- D022 HfAl3 (space group I4/mmm), (112) surface: r²SCAN (remark: on (112), with the saddle 0.27 eV below the gas) ΔE‡_diss from H₂(g) (r²SCAN) 0 eV
- C1 Cl1 Th1 (space group C2/m, no. 12): r2SCAN+rVV10 average surface energy of the equilibrium crystal shape 0.31 J/m2, largest {hkl} Wulff area fraction 78 %, flatness of the crystal's equilibrium form 7.123, equilibrium crystal shape (ECS) elongation 1.19, Wulff shape sphericity Ψ 0.51, formation energy at a particle size of 5 nm -1.386 eV per atom